First-principles data

Crystal & Space group & System & Functional & Remark & Result \\
\hline
BaMg8Al4 & I4/mmm & Cl interstitial (Cl_i) & r²SCAN & - & binding energy (BE) of one additional Cl atom 1.91 eV; lattice volume expansion due to a single chlorine interstitial 23.1 Å³; change in total magnetic moment of the cell on adding one Cl atom 0.00 μ_B \\
CoGaSn & F-43m & Cl interstitial (Cl_i) & r²SCAN & with the framework broken & binding energy (BE) of one additional Cl atom -2.22 eV \\
Mg4Te3S & Pmm2 & interstitial Cl & r2SCAN+rVV10 & may include the filling of a band & binding energy (BE) of one additional Cl atom 0.33 eV \\
MgHf3N4 & Pm-3m & interstitial Cl & r²SCAN & with the framework broken & binding energy (BE) of one additional Cl atom -6.83 eV \\
ScZrN & P-6m2 & Cl interstitial (Cl_i) & r²SCAN & - & binding energy (BE) of one additional Cl atom 1.96 eV; lattice volume expansion due to a single chlorine interstitial 14.2 Å³; change in total magnetic moment of the cell on adding one Cl atom 1.28 μ_B \\
BaNiGe & Pnma & interstitial Cl & r²SCAN & - & binding energy (BE) of one additional Cl atom 1.55 eV; lattice volume expansion due to a single chlorine interstitial 30.3 Å³; change in total magnetic moment of the cell on adding one Cl atom 0.00 μ_B \\
MgHf3N & Cmcm & Cl interstitial (Cl_i) & r²SCAN & - & binding energy (BE) of one additional Cl atom 0.39 eV; lattice volume expansion due to a single chlorine interstitial 16.6 Å³; change in total magnetic moment of the cell on adding one Cl atom 0.00 μ_B \\
Hf3Si & P42/n & interstitial Cl & r²SCAN & - & binding energy (BE) of one additional Cl atom 0.54 eV; lattice volume expansion due to a single chlorine interstitial 13.9 Å³; change in total magnetic moment of the cell on adding one Cl atom 0.00 μ_B \\
Ti2NbSn & Cmcm & Cl interstitial (Cl_i) & r²SCAN & - & binding energy (BE) of one additional Cl atom -0.86 eV; lattice volume expansion due to a single chlorine interstitial 18.0 Å³; change in total magnetic moment of the cell on adding one Cl atom 0.00 μ_B \\
SrGa4O7 & C2/c & Cl interstitial (Cl_i) & r²SCAN & - & binding energy (BE) of one additional Cl atom -0.91 eV; lattice volume expansion due to a single chlorine interstitial 6.8 Å³; change in total magnetic moment of the cell on adding one Cl atom 1 μ_B \\
C49 titanium disilicide & - & Cl interstitial (Cl_i) & r²SCAN & with the framework broken & binding energy (BE) of one additional Cl atom -5.57 eV \\
La4Pd3Sn & Pmm2 & Cl interstitial (Cl_i) & r²SCAN & - & binding energy (BE) of one additional Cl atom 2.36 eV; lattice volume expansion due to a single chlorine interstitial 22.5 Å³; change in total magnetic moment of the cell on adding one Cl atom 0.00 μ_B \\
Y2(CN2)3 (yttrium carbodiimide) & C2/m & Cl interstitial (Cl_i) & r²SCAN & may include the filling of a band & binding energy (BE) of one additional Cl atom -0.95 eV \\
Y3Zn7Ga4 & C2/m & interstitial Cl & r²SCAN & - & binding energy (BE) of one additional Cl atom -0.14 eV; lattice volume expansion due to a single chlorine interstitial 29.8 Å³; change in total magnetic moment of the cell on adding one Cl atom 0.00 μ_B \\
Fe8Pt & I4/mmm & Cl interstitial (Cl_i) & r²SCAN & - & binding energy (BE) of one additional Cl atom -3.78 eV; lattice volume expansion due to a single chlorine interstitial 21.1 Å³; change in total magnetic moment of the cell on adding one Cl atom 1 μ_B \\
FeCo10B3 & Fm-3m & Cl interstitial (Cl_i) & r²SCAN & with the framework broken & binding energy (BE) of one additional Cl atom -1.97 eV \\
Ge2AsTe6 & C2/c & Cl interstitial (Cl_i) & r2SCAN+rVV10 & with one Te atom pushed out of its site, with the framework broken & binding energy (BE) of one additional Cl atom 1.01 eV \\
Sc4HfN5 & Immm & interstitial Cl & r²SCAN & with one N atom pushed out of its site, with the framework broken & binding energy (BE) of one additional Cl atom -6.37 eV \\
BaNiO2 & Cmcm & Cl interstitial (Cl_i) & r2SCAN+U & - & binding energy (BE) of one additional Cl atom 0.77 eV; lattice volume expansion due to a single chlorine interstitial 30.1 Å³; change in total magnetic moment of the cell on adding one Cl atom 4.99 μ_B \\
CaCu4P2 & P4_2/mnm & Cl interstitial (Cl_i) & r²SCAN & with the framework broken & binding energy (BE) of one additional Cl atom -2.15 eV \\
La2NiGa & P2_1/m & Cl interstitial (Cl_i) & r²SCAN & - & binding energy (BE) of one additional Cl atom 2.00 eV; lattice volume expansion due to a single chlorine interstitial 23.6 Å³; change in total magnetic moment of the cell on adding one Cl atom 0.89 μ_B \\
ZnIn2GeN4 & I-42m & interstitial Cl & r²SCAN & with the framework broken & binding energy (BE) of one additional Cl atom -3.42 eV \\
Ti3Cu2 & I4/mmm & interstitial Cl & r²SCAN & - & binding energy (BE) of one additional Cl atom 0.95 eV; lattice volume expansion due to a single chlorine interstitial 18.8 Å³; change in total magnetic moment of the cell on adding one Cl atom 0.97 μ_B \\
rock-salt indium arsenide & Fm-3m & Cl interstitial (Cl_i) & r²SCAN & with one As atom pushed out of its site, with the framework broken & binding energy (BE) of one additional Cl atom 1.47 eV \\
Cd2TeSe & P-4m2 & Cl interstitial (Cl_i) & r2SCAN+rVV10 & - & binding energy (BE) of one additional Cl atom -0.35 eV; lattice volume expansion due to a single chlorine interstitial 21.5 Å³; change in total magnetic moment of the cell on adding one Cl atom 0.00 μ_B \\
CaNbB4 & P6/mmm & Cl interstitial (Cl_i) & r²SCAN & - & binding energy (BE) of one additional Cl atom -5.56 eV; lattice volume expansion due to a single chlorine interstitial 22.0 Å³; change in total magnetic moment of the cell on adding one Cl atom 0.00 μ_B \\
Ti3ZnN & Cmcm & Cl interstitial (Cl_i) & r²SCAN & with one N atom pushed out of its site, with the framework broken & binding energy (BE) of one additional Cl atom -1.48 eV \\
MgHg2Se3 & Imm2 & Cl interstitial (Cl_i) & r2SCAN+rVV10 & may include the filling of a band, with the framework broken & binding energy (BE) of one additional Cl atom -0.13 eV \\
Sc3C4 & P4/mnc & Cl interstitial (Cl_i) & r²SCAN & with one C atom pushed out of its site, with the framework broken & binding energy (BE) of one additional Cl atom 0.49 eV \\
Ta3SiC2 & P63/mmc & interstitial Cl & r²SCAN & with the framework broken & binding energy (BE) of one additional Cl atom -2.28 eV \\
MnFe5 & Amm2 & interstitial Cl & r²SCAN & - & binding energy (BE) of one additional Cl atom -2.15 eV; lattice volume expansion due to a single chlorine interstitial 20.2 Å³; change in total magnetic moment of the cell on adding one Cl atom -0.53 μ_B \\
Ti2V3C4 & C2/m & interstitial Cl & r²SCAN & - & binding energy (BE) of one additional Cl atom -0.97 eV; lattice volume expansion due to a single chlorine interstitial 14.5 Å³; change in total magnetic moment of the cell on adding one Cl atom 0.00 μ_B \\